Simulation summary

a bilayer of PtSSe (S-Pt-Se from the bottom) on PtSSe (Se-Pt-S from the bottom) sliding from AcB CaB to AcB AbC stacking (stacking sequence read from the bottom up, capital letters denote anions) was studied in r2SCAN+rVV10 (remark: not checked against measurements), where its area-normalised energy barrier to interlayer sliding equals 2.336 meV Å⁻², its interlayer shear strength equals 570 MPa, its 2D elastic stiffness constant C11 of the monolayer equals 86.8 N/m and its 2D elastic stiffness constant C12 of the monolayer equals 23.6 N/m.